Calculated properties

Compound	Space group	Method	Shortest distance between two atoms [Å]
YCuSTe	P21/c	HSE06	2.298